Computed values

PBEsol predicts that NiCoSi$_4$ (space group P4/mmm) (uniaxial [100] strain of -0.8%) has a DOS near E$_F$ (about ±0.2 eV) of 0.177 states/eV per atom, a strain-induced change in total energy of 0.668 meV per atom and a longitudinal stress in uniaxial tension (+) or compression (−) of -2.022 GPa.
LDA predicts that L12 AgPt$_3$ (space group Pm$\bar{3}$m) (under biaxial strain of +1.5% in the (110) plane, other dimensions fixed) has a DOS near E$_F$ (about ±0.2 eV) of 0.896 states/eV per atom, a strain-induced change in total energy of 11.45 meV per atom and an average in-plane stress (σ$_{xx}$ + σ$_{yy}$)/2 (tensile > 0) of 7.949 GPa.
PBE predicts that NiCoSe$_2$ (space group P$\bar{3}$m1) (under biaxial strain of +2% in the (0001) plane, other dimensions fixed) has a DOS near E$_F$ (about ±0.2 eV) of 0.967 states/eV per atom, an average band velocity magnitude at E$_F$ of 2.943 10⁵ m/s, a strain-induced change in total energy of 10.06 meV per atom and an average in-plane stress (σ$_{xx}$ + σ$_{yy}$)/2 (tensile > 0) of 5.012 GPa.
RPBE predicts that GeSiCSn (space group P3m1) has a DOS near E$_F$ (about ±0.2 eV) of 0.059 states/eV per atom.
optB86b-vdW gives ordered Zr$_{0.5}$Ti$_{0.5}$Cu (space group Amm2) a DOS near E$_F$ (about ±0.2 eV) of 1.181 states/eV per atom and an average band velocity magnitude at E$_F$ of 1.877 10⁵ m/s.
LDA gives D019 YAl3 (space group P63/mmc) (-3.6% biaxial strain in the (0001) plane) (remark: doubtful) a DOS near E$_F$ (about ±0.2 eV) of 0.448 states/eV per atom and a strain-induced change in total energy of 22.03 meV per atom.
revTPSS predicts that niccolite (nickel arsenide) (uniaxial [11$\bar{2}$0] strain of +2.25%) has a DOS near E$_F$ (about ±0.2 eV) of 0.602 states/eV per atom and an average band velocity magnitude at E$_F$ of 5.280 10⁵ m/s.
LDA gives full-Heusler MnCo$_2$Si a DOS near E$_F$ (about ±0.2 eV) of 0.383 states/eV per atom, an average band velocity magnitude at E$_F$ of 4.230 10⁵ m/s, a spin polarization near the Fermi level of 58.78 % and a largest atomic spin magnetic moment of 2.800 μ_B. In experiments on it, the ordered moment is 3.57 μB (Heusler, for Mn).
PBE gives Nb$_2$WZrHfN$_5$ (space group Imm2) a DOS near E$_F$ (about ±0.2 eV) of 0.350 states/eV per atom.
PBE gives C15 Cr$_2$Nb (space group Fd$\bar{3}$m) a DOS near E$_F$ (about ±0.2 eV) of 1.122 states/eV per atom.
LDA predicts that HfTiCN (space group P4/mmm) (under uniaxial strain of +1.6% in the [001] direction, other dimensions fixed) has a DOS near E$_F$ (about ±0.2 eV) of 0.313 states/eV per atom and an average band velocity magnitude at E$_F$ of 6.327 10⁵ m/s.
rSCAN predicts that a sheet of NbTeSe has a DOS near E$_F$ (about ±0.2 eV) of 0.987 states/eV per atom.
r2SCAN gives IrZrSi$_2$ (space group Pmn2$_1$) (lattice parameters set to TiIrSi$_2$ values) a DOS near E$_F$ (about ±0.2 eV) of 0.398 states/eV per atom.
PBEsol gives VAu$_4$O$_4$ (space group I$\bar{4}$2m) (uniaxial [001] strain of +3%) a DOS near E$_F$ (about ±0.2 eV) of 0.374 states/eV per atom, a strain-induced change in total energy of 2.119 meV per atom and a longitudinal stress in uniaxial tension (+) or compression (−) of 1.666 GPa.
PBEsol gives ordered NbAs$_{0.25}$P$_{0.75}$ (space group C2) (under biaxial strain of +0.8% in the (001) plane) (remark: doubtful) a DOS near E$_F$ (about ±0.2 eV) of 0.119 states/eV per atom.
PBEsol predicts that C54 titanium disilicide (space group Fddd) (uniaxial [001] strain of +1%) has a DOS near E$_F$ (about ±0.2 eV) of 0.371 states/eV per atom, a strain-induced change in total energy of 1.608 meV per atom and a longitudinal stress in uniaxial tension (+) or compression (−) of 4.001 GPa.
r²SCAN+D3(BJ) gives monoclinic niobium ditelluride (space group C2/m) (under biaxial strain of +1.6% in the (001) plane) a DOS near E$_F$ (about ±0.2 eV) of 0.402 states/eV per atom, a strain-induced change in total energy of 3.545 meV per atom and an average in-plane stress (σ$_{xx}$ + σ$_{yy}$)/2 (tensile > 0) of 1.389 GPa.
PBEsol gives In$_2$BP$_3$ (space group P3m1) a DOS near E$_F$ (about ±0.2 eV) of 0.034 states/eV per atom.
PBE+D3(BJ) gives Cs2AuInBr6 (space group P4/mmm) a DOS near E$_F$ (about ±0.2 eV) of 0.094 states/eV per atom.
optB86b-vdW gives a nanosheet of titanium(III) oxychloride (lattice parameters set to VOCl values) a DOS near E$_F$ (about ±0.2 eV) of 0.469 states/eV per atom.
PBEsol gives a nanosheet of GaNaSSe a DOS near E$_F$ (about ±0.2 eV) of 1.143 states/eV per atom.
PBEsol gives Hg$_2$BaP$_2$ (space group P$\bar{3}$m1) a DOS near E$_F$ (about ±0.2 eV) of 0.068 states/eV per atom, a G$_H$ of 24.75 GPa, a Young's modulus (Voigt–Reuss–Hill average) of 65.51 GPa, an elastic tensor component C$_{11}$ of 122.4 GPa, an elastic tensor component C$_{12}$ of 38.11 GPa and an elastic tensor component C$_{13}$ of 35.44 GPa.
PBE predicts that ordered Cd$_{0.25}$Zn$_{0.75}$ (space group Pmm2) (uniaxial [010] strain of +0.8%) has a DOS near E$_F$ (about ±0.2 eV) of 0.274 states/eV per atom, an average band velocity magnitude at E$_F$ of 10.96 10⁵ m/s, a strain-induced change in total energy of 0.258 meV per atom and a longitudinal stress in uniaxial tension (+) or compression (−) of 0.833 GPa.
r²SCAN+rVV10 gives Ni3PtSi4 (space group Pm) (+6.75% shear strain between [100] and [010]) a DOS near E$_F$ (about ±0.2 eV) of 0.288 states/eV per atom.
r²SCAN+rVV10 predicts that Ni$_3$Zr (space group Pm$\bar{3}$m) (lattice parameters set to TiNi$_3$ values) (remark: doubtful: the average over energy may be far from the value at the Fermi level itself, and can even change the other way) has a DOS near E$_F$ (about ±0.2 eV) of 0.678 states/eV per atom and an average band velocity magnitude at E$_F$ of 1.554 10⁵ m/s.
AM05 predicts that NiPt$_3$Si$_4$ (space group Pm) has a DOS near E$_F$ (about ±0.2 eV) of 0.279 states/eV per atom.
PBEsol predicts that Nb$_2$AlLiO$_6$ (space group Pmm2) has a DOS near E$_F$ (about ±0.2 eV) of 0.403 states/eV per atom.
PBE+D3 predicts that Cu2AuCl3 (space group P-3m1) (remark: doubtful) has a DOS near E$_F$ (about ±0.2 eV) of 0.277 states/eV per atom.
LDA predicts that trigonal HfSnTe4 (space group #164) has a DOS near E$_F$ (about ±0.2 eV) of 0.374 states/eV per atom.
SCAN gives Pb$_5$C$_3$Ge$_2$ (space group P3m1) a DOS near E$_F$ (about ±0.2 eV) of 0.207 states/eV per atom.
r²SCAN+D3(BJ) gives a sheet of Ge2P2Te (+2.4% biaxial strain in its plane) a DOS near E$_F$ (about ±0.2 eV) of 0.387 states/eV per atom, a strain-induced change in total energy of 13.70 meV per atom and an avg. in-plane σ$_{2D}$ (tension > 0) of 3.889 N/m.
PBEsol predicts that SnGaAg$_6$ (space group Pmm2) (under biaxial strain of -1.5% in the (001) plane) has a DOS near E$_F$ (about ±0.2 eV) of 0.259 states/eV per atom and an average in-plane stress (σ$_{xx}$ + σ$_{yy}$)/2 (tensile > 0) of -2.061 GPa.